Calculated properties

With r²SCAN+U, we obtain for Ca₂MnO₆Ta(010) in P2₁/m, no. 11 (2 O termination above MnTa, from the bulk band edges) an electron affinity of 4.27 eV.

With r²SCAN, we obtain for LiRh(101̄0) in P6̄m2, no. 187 (Li termination above Rh) a work function of 3.50 eV.

With r²SCAN+rVV10, we obtain for CdHK₂S₄Sb in P1̄, no. 2 a nearest neighbours (H–S) of 1.35 Å, a nearest neighbours (Sb–S) of 2.42 Å, a nearest neighbours (Cd–S) of 2.52 Å and a nearest neighbours (K–S) of 3.21 Å.

Calculations on a Li-on-Ca substitution in AsCaCu in P6₃/mmc, no. 194 (in the growth limit that most favours this defect) with r²SCAN with HSE06 band edges (remark: Its formation energy is below zero at every Fermi level, so either the crystal takes up this defect in bulk, or a competing phase that would limit it isn't listed) yield a formation energy with Fermi level in mid gap of -0.38 eV.

With r²SCAN+rVV10, we obtain for Nb₃Te₄(112̄0) in P6₃/m, no. 176 (Te termination above Nb (out of NbTe₂), NbTe (out of NbTe₂) and Te and, on the other side, Nb termination above Te (out of NbTe₂), 2 Te (out of NbTe₂), Nb and Nb) a mean surface energy of 0.80 J/m² and a mean tensile surface stress averaged over directions of 0.7 N/m.

With r²SCAN, we obtain for Mn as a dilute alloying solute in Ag (remark: it replaces Ag) a heat of solution from its element of 0.21 eV, a heat of solution at saturation of 0.26 eV, a change of volume of -1.1 Å³ per solute atom and a solute moment of 4.4 μB.

With r²SCAN, we obtain for O₂₄TiV₁₅ in P1, no. 1 a magnetisation of 0.073 T and a spin polarisation at Fermi level of 3 %.

With r²SCAN, we obtain for a self-trapped electron polaron in AlO₆SbSn in P3̄1c, no. 163 (remark: no self-trapped carrier was found) a trapping energy of 0.00 eV.

With r²SCAN, we obtain for AgOs₄Zr₅ in P4/mmm, no. 123 a formation energy of -0.50 eV/atom.

With r²SCAN+rVV10, we obtain for a neutral Te vacancy defect in 1T'-MoTe₂ (lattice site 2e, (x, y, z) = (0.56, 0.25, 0.4), at the Te-rich chemical potential) a formation energy of 1.95 eV.

Calculations on Na₂O₇W₂(010) in Cmc2₁, no. 36 (Na termination above O, from the bulk band edges) with r²SCAN yield an ionization energy of 6.68 eV.

Calculations on C₆H₈KN₅O₂(101̄) in C2/c, no. 15 (a half-occupied layer of K termination above 2 H, from the bulk band edges) with HSE06 yield an ionization energy of 6.22 eV.